Crystal, Case, Method, Remark, Result
the aqueous equilibrium [Ti(H2O)6]³⁺ + NH2OH ⇌ [Ti(NH2OH)(H2O)5]³⁺ + H2O, "ligand, in any protonation state: hydroxylamine", LC-ωPBE-D3(BJ)/SMD//B3LYP-D4 with no outer waters, the same calculation in ωB97M-V/SMD missed its lab check; the method's mean absolute error on like measurements is 10.4 log units, log10 of the binding constant at 25 °C 7.0
aqueous equilibrium [Ce(H2O)8]³⁺ + H2NSO3⁻ ⇌ [Ce(H2NSO3)(H2O)8]²⁺, "ligand, in any protonation state: sulfamate", r2SCAN-D4/SMD//B3LYP-D4 with no outer waters, "the same calculation in ωB97M-V/SMD missed its lab check; the method's mean absolute error on like measurements is 10.1 log units; Ce's f orbital was held fixed, which can move it by several kJ/mol", log10 of the binding constant at 25 °C 2.6
binding of C3H3N2⁻ to [Ag(C3H4N2)(OH)] in water to give [Ag(C3H3N2)2]⁻ and H2O, "ligand, in any protonation state: pyrazole", DLPNO-CCSD(T)/CBS//B3LYP-D4 plus ωB97M-V/SMD solvation with no outer waters, the same calculation in ωB97M-V/SMD missed its lab check; the method's mean absolute error on like measurements is 9.5 log units, log10 of the binding constant at 25 °C 10.8
the aqueous equilibrium [Cu(H2O)6]²⁺ + C5H10NO2S⁻ ⇌ [Cu(C5H10NO2S)(H2O)3]⁺ + 3 H2O, "ligand, in any protonation state: L-methioninate", LC-ωPBE-D3(BJ)/SMD//B3LYP-D4 with no outer waters, the same calculation in ωB97M-V/SMD missed its lab check; the method's mean absolute error on like measurements is 10.4 log units, log10 of the binding constant at 25 °C 24.8
[Fe(C3H4N2)(H2O)5]²⁺(aq) + C3H4N2(aq) ⇌ [Fe(C3H4N2)2(H2O)4]²⁺(aq) + H2O, "ligand, in any protonation state: pyrazole", LC-ωPBE-D3(BJ)/SMD//B3LYP-D4 with no outer waters, the same calculation in ωB97M-V/SMD missed its lab check; the method's mean absolute error on like measurements is 10.4 log units, log10 of the binding constant at 25 °C 0.5
the aqueous equilibrium [Bi(H2O)8]³⁺ + Br⁻ ⇌ [BiBr(H2O)7]²⁺ + H2O, -, ωB97M-V/SMD//B3LYP-D4 with 12 explicit outer waters, this method missed its lab check; the method's mean absolute error on like measurements is 2.5 log units, log10 of the binding constant at 25 °C -0.7; standard Gibbs energy of reaction at 25 °C 3.9 kJ/mol
aqueous ligand exchange [Mo(H2O)6]³⁺ + C4H4O6²⁻ → [Mo(C4H4O6)(H2O)3]⁺ + 3 H2O, "ligand, in any protonation state: L-tartrate", ωB97M-V/C-PCM//B3LYP-D4 with no outer waters, the same calculation in ωB97M-V/SMD missed its lab check, log10 of the binding constant at 25 °C 29.3
ligand substitution [Pb(CH2N5)(H2O)4]⁺ + CH2N5⁻ → [Pb(CH2N5)2(H2O)3] + H2O in aqueous solution, "ligand, in any protonation state: 5-aminotetrazolate", PBE0-D3(BJ)/SMD//B3LYP-D4 with no outer waters, the same calculation in ωB97M-V/SMD missed its lab check; the method's mean absolute error on like measurements is 10.0 log units, log10 of the binding constant at 25 °C 2.4
solution-phase equilibrium C7H5N2⁻ + [Co(H2O)6]²⁺ ⇌ [Co(C7H6N2)(OH)(H2O)3]⁺ + 2 H2O (solvent: water), "ligand, in any protonation state: benzimidazole", PBE0-D3(BJ)/SMD//B3LYP-D4 with 12 explicit outer waters, the same calculation in ωB97M-V/SMD missed its lab check; the method's mean absolute error on like measurements is 3.3 log units, log10 of the binding constant at 25 °C 8.8
conversion of [Cu(H2O)4]⁺ plus C6H18N4 to [Cu(C6H18N4)]⁺ plus 4 H2O in aqueous medium, "ligand, in any protonation state: triethylenetetramine", ωB97M-V/SMD//B3LYP-D4 with no outer waters, this method missed its lab check; the method's mean absolute error on like measurements is 9.3 log units, log10 of the binding constant at 25 °C 22.8; standard Gibbs energy of reaction at 25 °C -129.9 kJ/mol
solution-phase equilibrium C2H3O2⁻ + [Ge(H2O)4]²⁺ ⇌ [Ge(C2H4O2)(OH)(H2O)]⁺ + 2 H2O (solvent: water), "ligand, in any protonation state: acetate", PBE0-D3(BJ)/SMD//B3LYP-D4 with no outer waters, the same calculation in ωB97M-V/SMD missed its lab check; the method's mean absolute error on like measurements is 10.0 log units, log10 of the binding constant at 25 °C 17.9
aqueous equilibrium [Ce(H2O)9]⁴⁺ + C5H7O2⁻ ⇌ [Ce(C5H7O2)(H2O)6]³⁺ + 3 H2O, "ligand, in any protonation state: acetylacetonate", ωB97M-V/SMD//B3LYP-D4 with 12 explicit outer waters, this method missed its lab check; the method's mean absolute error on like measurements is 2.5 log units, log10 of the binding constant at 25 °C 13.5; standard Gibbs energy of reaction at 25 °C -76.9 kJ/mol
aqueous-phase ligand exchange equilibrium [Ir(H2O)6]³⁺ + C3H4N2 ⇄ [Ir(C3H4N2)(H2O)5]³⁺ + H2O, "ligand, in any protonation state: imidazole", LC-ωPBE-D3(BJ)/SMD//B3LYP-D4 with no outer waters, the same calculation in ωB97M-V/SMD missed its lab check; the method's mean absolute error on like measurements is 10.4 log units, log10 of the binding constant at 25 °C 16.3
the aqueous equilibrium [Ru(C3H2O4)(H2O)4] + C3H2O4²⁻ ⇌ [Ru(C3H2O4)2(H2O)2]²⁻ + 2 H2O, "ligand, in any protonation state: malonate", r2SCAN-D4/SMD//B3LYP-D4 with no outer waters, the same calculation in ωB97M-V/SMD missed its lab check; the method's mean absolute error on like measurements is 10.1 log units, log10 of the binding constant at 25 °C 13.0
aqueous-phase ligand exchange equilibrium [Rh(H2O)6]³⁺ + NH2OH ⇄ [Rh(NH2OH)(H2O)5]³⁺ + H2O, "ligand, in any protonation state: hydroxylamine", r2SCAN-D4/SMD//B3LYP-D4 with 12 explicit outer waters, the same calculation in ωB97M-V/SMD missed its lab check; the method's mean absolute error on like measurements is 2.9 log units, log10 of the binding constant at 25 °C 11.1
aqueous equilibrium [Ag(C2H3O2)(H2O)2] + C2H3O2⁻ ⇌ [Ag(C2H3O2)2]⁻ + 2 H2O, "ligand, in any protonation state: acetate", PBE0-D3(BJ)/SMD//B3LYP-D4 with no outer waters, the same calculation in ωB97M-V/SMD missed its lab check; the method's mean absolute error on like measurements is 10.0 log units, log10 of the binding constant at 25 °C 5.9